DFT results

formula  symmetry  case  theory  remark  result
Al8C3Si2Ge  Cm  -  PET-MAD-S 1.6 (machine-learned potential)  doubtful: the cell and its end members may not have kept one structure  Al8C3Si3–Al8C3Ge3 mixing energy (Cm endmembers as reference) -5.322 meV per atom
Sb2SeTe2  R3m, rhombohedral  free-standing 2D crystal, thickness of 2 layers  PBE+D3(BJ)  -  mean nearest-neighbor separation 2.946 Å; thickness t measured between outermost atomic centres 17.02 Å; average spacing between neighboring layers 9.776 Å
Fe2CoNiB2 (iron cobalt nickel boride)  Fmm2, orthorhombic  -  PBE  -  magnetization M 0.82 Bohr magnetons per atom
K3NaO6Se2  P-3, trigonal  -  SevenNet-l3i5 (machine-learned potential)  -  cell volume per atom 18.2 Å³ per atom
KLi4NbO5 (potassium lithium niobium oxide)  P-1, triclinic  point defect W_Nb, site fraction 1/4  PBEsol  -  net μ_spin per cell 1 Bohr magnetons
O3-type sodium chromium disulfide  -  point defect V_Cr×, simulation box of 28 atoms  mBJ  -  net μ_spin per cell 15 Bohr magnetons; highest spin magnetic moment among all atomic sites 2.718 Bohr magnetons
tetragonal rutile tin dioxide  -  point defect V_Sn×, tin-rich, 24 atoms/cell  MACE-MPA-0 (machine-learned potential)  -  formation enthalpy 11.74 eV
CuAg7Cd4 intermetallic  P-3m1, trigonal  -  PET-OMat-S (machine-learned potential)  -  cell volume per atom 19.4 Å³ per atom
Ge2N8Si3Zr  C2/m, monoclinic  -  LDA  -  computed energy band gap 1.01 eV
gold(111)  Fm-3m, cubic  d_slab = 21.2 Å  revPBE+D3(BJ)  -  N(E) within ~0.2 eV of EF 0.298 states/eV per atom
SSe2Sn4Te  Pmmm, orthorhombic  -  LDA  -  bulk elastic modulus 58 GPa
W6Mo  C2/m  neutral W vacancy (next to 2 Mo and 6 W), 28-atom cell, W-rich  r2SCAN  -  formation enthalpy 3.64 eV
La2Br5Cl  Pm  -  PBEsol  doubtful  hole effective mass (harmonic mean over directions) 0.864 m_0
GeBr2  -  sheet  HSE06  -  computed energy band gap 3.15 eV
ordered InAs0.5Sb0.5  P3m1, trigonal  -  PBE  doubtful: the k-mesh, or the interpolation on it, may be too coarse  polycrystalline transverse sound velocity 1.870 km s⁻¹; θD from elastic constants 193.9 K
HfZrN2  P-6m2  -  PBEsol  -  ΔHf -1.94 eV per atom
PtOS  P3m1  -  HSE06@PBE  -  computed energy band gap 1.33 eV
copper dialuminide(010)  Cmmm, orthorhombic  d_slab = 17.4 Å  PW91  doubtful: it includes the strain energy of another functional's geometry  surface energy γ 0.99 J/m²
CuPt-ordered In0.5Al0.5P(11-20)  R3m, rhombohedral  d_slab = 16.2 Å  r2SCAN+SOC  doubtful: it includes the strain energy of another functional's geometry  surface energy γ 0.81 J/m²
NaLiGa2Te4  I-4  -  PBEsol  -  cell volume per atom 31.7 Å³ per atom
TaNi3 intermetallic  Pmmn, orthorhombic  (100) surface, d_slab = 4.3 Å  r2SCAN  doubtful: it includes the strain energy of another functional's geometry  surface energy γ 2.46 J/m²
LiCu2F5 (lithium copper fluoride)  Cmcm, orthorhombic  (001) surface, d_slab = 4.9 Å  PET-OMat-S (machine-learned potential)  -  surface energy γ 0.44 J/m²
cobalt aluminide(11-20)  R-3m, rhombohedral  d_slab = 8.1 Å  CHGNet 0.3.0 (machine-learned potential)  -  surface energy γ 1.67 J/m²
GaAlAsP  I212121  -  SevenNet-l3i5 (machine-learned potential)  -  cell volume per atom 22.1 Å³ per atom
CuBi intermetallic  P6_3/mmc, hexagonal  (11-20) surface, d_slab = 6.5 Å  PBE+D3  -  surface energy γ 0.93 J/m²
GeN4Si2  Cc, monoclinic  point defect N_Ge×, simulation box of 28 atoms  PBEsol  -  net μ_spin per cell 1 Bohr magnetons; highest spin magnetic moment among all atomic sites 0.318 Bohr magnetons
W2MoN3  P-6m2  (11-20) surface, 5.7 Å film  PBEsol  -  mean nearest-neighbor separation 2.079 Å; vertical distance between the film's topmost and bottommost nuclei 4.117 Å; shortest interatomic contact 2.041 Å
PdNi3 intermetallic  Pmmm, orthorhombic  -  MACE-MPA-0 (machine-learned potential)  -  Voigt–Reuss–Hill shear modulus 77.33 GPa; Young's modulus (Voigt–Reuss–Hill average) 204.1 GPa; ν_VRH 0.320; longitudinal sound velocity vl (polycrystalline) 5.497 km s⁻¹; polycrystalline transverse sound velocity 2.829 km s⁻¹; θD from elastic constants 410.4 K
HfTiO4  P2/c  (001) surface, 5.1 Å film  SevenNet-0 (machine-learned potential)  -  surface energy γ 1.02 J/m²
Al2NP(10-10)  R-3m, rhombohedral  d_slab = 4.6 Å  r2SCAN  -  workfunction 5.00 eV
CuNiTe2 (copper nickel telluride)  P-3m1, trigonal  (10-10) surface, d_slab = 7.2 Å  PBE  -  workfunction 4.69 eV
lead selenide  Cmcm, orthorhombic  point defect Sb_Se, site fraction 1/12  LDA  doubtful: it includes the strain energy of another functional's geometry  substitutional energy 1.89 eV